Computed values

1. BiCuCoSn [P3m1]: LDA E<sub>f</sub> 0.0 eV atom⁻¹
2. MnN [Fm-3m]: PET-OMat-S (machine-learned potential) E<sub>f</sub> -0.3 eV atom⁻¹
3. Ta3Si5 [P4/mmm], at 10 GPa: r2SCAN DOS within ~0.2 eV of E<sub>F</sub> 0.709 states/eV per atom
4. Cu<sub>2</sub>GaBiSe<sub>4</sub> [I-4]: PET-OMat-S (machine-learned potential) cell volume per atom 25 Å³/atom
5. Al7P2As5 [R3m]: GFN1-xTB (tight binding) (remark: without LO-TO splitting) maximum zone-center phonon frequency (no LO-TO splitting) 429 1/cm
6. K3ClBr2 [P-6m2]: PET-OMat-S (machine-learned potential) (remark: without LO-TO splitting) maximum zone-center phonon frequency (no LO-TO splitting) 165 1/cm
7. KLaNb2O6 [P4/mmm], +1% biaxial strain in the (100) plane: PBE cell volume per atom 14 Å³/atom
8. MgMnO<sub>2</sub> [Cm]: rigid-ion Morse (force field) (remark: doubtful: it relaxed to a cell whose proportions differ from the given one's by over 8%) K<sub>0</sub> 96 GPa
9. Hf<sub>2</sub>ZrS<sub>3</sub>Se<sub>3</sub>, two-dimensional (2D) nanosheet, uniaxial ε = +2% along the shortest lattice translation: PBEsol IP 5.9 eV
10. HfMoO<sub>5</sub> [Pm]: PET-MAD-S 1.6+D3(BJ) (machine-learned potential) (remark: without LO-TO splitting) maximum zone-center phonon frequency (no LO-TO splitting) 893 1/cm
11. Nb<sub>3</sub>Al<sub>5</sub> [Pmmm], ε<sub>biax</sub> = -0.75% in the (001) plane: PET-OMat-S (machine-learned potential) cell volume per atom 16 Å³/atom
12. γ-MoC, ε_[0001] = -0.5%, uniaxial: MACE-MPA-0 (machine-learned potential) ΔE vs. the undeformed cell 0.469 meV/atom, σ<sub>uniaxial</sub> (tensile > 0) -2.885 GPa